Calculated properties

We ran r2SCAN meta-GGA on an O atom (bonded to 1 Ga and 2 Zn; 3.21 Å from the defect) at an O vacancy holding two H (charge +2; as one H on metal and a hydroxyl; the missing O was bonded to 1 In, 1 Ga and 1 Zn; nearest metals Ga at 1.8 Å, In at 2.4 Å, Zn at 2.5 Å, Zn at 3.0 Å and Ga at 3.6 Å) in amorphous InGaZnO4 (remark: such values missed their lab check; a learned potential made the glass) and found that its ¹⁷O quadrupole coupling C_Q (eQV_zz/h) is 4.27 MHz and its η_Q is 0.66.